Si(111) with one F on each top Si atom, etch step (*Si)3Si• + PF5(g) → (*Si)3SiF + PF4(g) (the dangling bond taking F from PF5), 1.15 nm² surface cell
functional: r²SCAN+rVV10
Si-F distance of the newly formed bond in the product: 1.60 angstrom

a-SiO₂ with 4.1 surface OH sites per nm², etch step (*O)3SiF + HF(g) + MeOH(g) → (*O)2SiF2 + *OH + CH3OH(g) (HF breaking the Si-O back bond, with MeOH as the proton's relay), fourfold-coordinated Si, initially 1.58 Å from F and 1.60/1.61/1.63 Å from its O neighbors, 1.63 Å bond dissociates, 1.45 nm² simulation cell
functional: r²SCAN+rVV10
remark: one patch of a glass that a learned potential made; one site of one small amorphous model; the reference surface relaxed to a lower form; the surface is metastable, as it has a lower form
product Si-F bond length (new bond): 1.58 angstrom
product O-H bond length (new bond): 0.97 angstrom